Computed values

At the PBE level, In$_{2}$Ga$_{2}$MgCdO$_{8}$ [Pm, No. 6] (remark: doubtful: it includes the strain energy of another functional's geometry) shows a mixing enthalpy with respect to R3m InGaMgO$_{4}$ and R3m InGaCdO$_{4}$ of 6.991 meV/atom.